Computed values

## K2NaBP2 in Immm
DD-RSH-CAM results
calculated DD-RSH-CAM minimum direct gap minus fundamental gap: 0.47 eV

## Li2GeI4 in Imma
DFT-r2SCAN results
formation energy from the elements: -0.9 eV atom⁻¹

## S3 Ti1 in P21/m
DFT-r2SCAN results
formation energy from the elements: -1.1 eV atom⁻¹

## Al1 Au1 Yb1 in Pnma
DFT-r2SCAN results
formation energy from the elements: -0.8 eV atom⁻¹

## In1 Mg1 Sr1 in Pnma
DFT-r2SCAN results
solar absorptance of a flat surface: 41 %
localised surface plasmon Q factor (−ε_1/ε_2) for 250 nm light: 0.73
reflectance R at λ = 250 nm: 47 %
visible light transmittance of a film 10 nm thick: 30 %
polarization-dependent reflectance difference (250 nm): 6 points

## K1 Mo2 O8 Sb1 in P-1
DFT-r2SCAN results
net magnetic moment μ: 0.0 μB/atom

## Ge3 K2 Ru3 in P-6m2
r2SCAN+rVV10 results
crystal density: 5.26 g/cm^3
signed distance to the hull of all other phases (positive above): 115 meV per atom
E_coh: 4.36 eV atom⁻¹
DOS at the Fermi level: 0.46 per eV per atom

## Nb3 O6 Y1 in P-62m, temperature: 600
Boltzmann equation in PET-MAD (on a structure that the potential relaxed and DFT didn't) results
phonon mean free path at 50% cumulative lattice thermal conductivity at 600 K (BTE, machine-learning potential): 26.5 nm

## As1 F6 K1 in P3m1
r2SCAN, of the electrons alone, at long wavelengths results
double refraction: 0.001
refractive index (RI): 1.360

## H1 La1 O1 in F-43m
DFT-r2SCAN results
formation energy from the elements: -2.4 eV atom⁻¹

## Bi3 Br2 Na1 O4 in Amm2
G0W0 with spin-orbit coupling results
calculated bandgap: 3.3 eV

## Mg2OsH6 in Fm-3m
the Bethe-Salpeter equation (on r2SCAN's bands) results
BSE binding energy of the lowest singlet exciton: 0.623 eV